Task: estimate the DFT-r2SCAN result for the (10-11) face of rhombohedral CuRh4Sc3 in R-3m, no. 166 (a half layer of Cu termination above Rh).
Answer: work function Φ 4.0 eV

Q: What does DFT-HSE06 give for the (001) face of monoclinic PdSiSe3 in C2/m, no. 12 (Se termination above Si, from the bulk band edges)?
A: The conduction band minimum below the vacuum level is 4.4 eV.

Q: What does DFT-r2SCAN give for the (10-11) face of rhombohedral Ir3Mg13 in R-3c, no. 167 (a half layer of Mg termination above Mg, Mg2Ir, Mg, 2 Mg, Mg, Ir, 3 Mg, Ir, Mg and 2 Mg)?
A: The work function Φ is 3.5 eV.

Task: estimate the r2SCAN with HSE06 band edges result for H_i in triclinic Al2Ru3Si3 in P-1, no. 2.
Answer: transition level ε(+/0) measured from the VBM 0.60 eV and donor ionization energy (+/0) 0.00 eV

Q: What does DFT-r2SCAN give for the (10-11) face of NiAs-type CrSb (Cr termination above Sb and, on the other side, Sb termination above Cr)?
A: The γ_avg is 1.15 J m⁻² and the mean direction-averaged surface stress (tensile positive) is 0.5 N/m.

Q: What does DD-RSH-CAM give for V_Te in tetragonal InAgGeTe4 in I-4, no. 82?
A: The transition level ε(2+/0) measured from the VBM is 0.19 eV, the transition level ε(2+/0) measured down from the CBM is 1.22 eV, the acceptor ionization energy (0/-) is 0.92 eV, the transition level ε(0/-) measured down from the CBM is 0.48 eV, the transition level ε(-/2-) measured from the VBM is 1.02 eV and the transition level ε(-/2-) measured down from the CBM is 0.38 eV.

Task: estimate the r2SCAN+rVV10 result for the (001) face of triclinic C5H16Cl2MgO9P2 in P-1, no. 2 (H termination above a half layer of H and H, from the bulk band edges).
Answer: conduction band minimum below the vacuum level 1.5 eV

Task: estimate the DFT-r2SCAN result for the (01-12) surface of SmMo6S8 in R-3 (ending in half a plane of S over Mo).
Answer: scalar surface stress ½ Tr f (positive if tensile) 0.9 N/m

Q: What does DFT-r2SCAN give for the (100) face of monoclinic WYN3 in P2_1/m, no. 11 (N termination above Y)?
A: The Δz of surface N (positive away from the slab center) is -0.10 Å.

Task: estimate the DFT-HSE06 result for the (20-1) face of monoclinic Ba2Nb6O21Te2 in C2/m, no. 12 (a half layer of O termination above O, from the bulk band edges).
Answer: conduction band minimum below the vacuum level 4.8 eV

Task: estimate the DFT-r2SCAN result for the (121) face of orthorhombic AlGdO3 in Imma, no. 74 (2 O termination above O).
Answer: Δz of surface O (positive away from the slab center) -0.15 Å

Task: estimate the r2SCAN+rVV10 result for the (112) surface of tetragonal CsAuI3 perovskite in I4/mmm (ending in I over I and Cs2Au2I2).
Answer: scalar surface stress ½ Tr f (positive if tensile) 0.0 N/m

Task: estimate the r2SCAN with HSE06 band edges result for V_Fr in trigonal Fr3LuP2O8 in P-3m1, no. 164 (site 2d at 1/3 2/3 0.23) (remark: further charges may be stable).
Answer: emission linewidth at room temperature for electron capture by the 0 charge state 0.78 eV

Task: estimate the PBE0 result for Si on Hf's site next to Ti on Hf's site in monoclinic HfO2 in P21/c (remark: the host may rearrange around Si_Hf–Ti_Hf(+2)).
Answer: binding energy Eb for Si_Hf^{+} + Ti_Hf^{+} -> (Si_Hf-Ti_Hf)^{2+} (positive = bound) 0.42 eV

Q: What does DFT-HSE06 give for vanadium on the Ga site in cubic Ga4As3P in P-43m, no. 215?
A: The acceptor ionization energy (0/-) is 1.21 eV and the transition level ε(0/-) measured down from the CBM is 0.46 eV.

Q: What does r2SCAN with HSE06 band edges give for S_In in monoclinic In5RbS8 in C2/m, no. 12 (site 4i at 0.21 0 0.84) (remark: further charges may be stable)?
A: The E_ZPL (hole capture, initial charge -1) is 1.41 eV, the reorganization energy for hole capture by the q = -1 defect is 0.62 eV, the mean energy of the phonons coupled to hole capture by a centre of charge -1 is 18 meV, the HR factor S, lower limit (h⁺ capture, charge state -1) is 35.2, the classical barrier height Eb for nonradiative h⁺ capture at q = -1 is 0.25 eV and the free-to-bound emission peak (radiative hole capture, initial q = -1) is 0.79 eV.

Task: estimate the r2SCAN+rVV10 result for a configurationally random alloy of AlSb1−xAsx (x = 0.109) in F-43m, no. 216.
Answer: mean separation between nearest-neighbor aluminum and antimony atoms 2.66 Å and mean separation between nearest-neighbor aluminum and arsenic atoms 2.50 Å

Q: What does DFT-HSE06 give for Cu_i in beta-NaBH4 in P4_2/nmc, no. 137 (remark: further charges may be stable)?
A: The transition level ε(3+/+) measured from the VBM is 0.88 eV, the transition level ε(3+/+) measured down from the CBM is 6.74 eV, the transition level ε(+/-) measured from the VBM is 6.08 eV and the transition level ε(+/-) measured down from the CBM is 1.53 eV.

Task: estimate the PBE0 result for the (Ga_Sn–Zn_Sn) defect complex in rutile SnO2 in P4_2/mnm, no. 136 (remark: the host may rearrange around Ga_Sn–Zn_Sn(0); the host may rearrange around Ga_Sn–Zn_Sn(-1)).
Answer: acceptor ionization energy (0/-) 1.65 eV

Task: estimate the r2SCAN+U result for the (110) face of alpha-MnMoO4-type VCrO4 in C2/m, no. 12 (O termination above O and Cr).
Answer: m_loc of the uppermost Cr sites 2.26 μB

Task: estimate the DFT-r2SCAN result for the (111) surface of Sr2BiIrO6 in P21/c (ending in O over O and 2 O).
Answer: scalar surface stress ½ Tr f (positive if tensile) 0.6 N/m

Task: estimate the DFT-r2SCAN result for arsenic dissolved at low concentration in orthorhombic NiSi in Pmmn, no. 59 (remark: it replaces Si).
Answer: dissolution energy at saturation 1.18 eV and volume difference relative to the pure host 4.1 Å³ per solute atom

Q: What does DFT-HSE06 give for the (001) face of orthorhombic GaLa3OS5 in Pnma, no. 62 (GaS termination above S and La, from the bulk band edges)?
A: The VBM depth below vacuum is 7.0 eV.

Task: estimate the r2SCAN with HSE06 band edges result for Pd_Nb in orthorhombic Pd3Nb2Se8 in Pbam, no. 55.
Answer: number of unpaired electrons per defect of charge +1 2 and number of unpaired electrons per defect of charge 0 1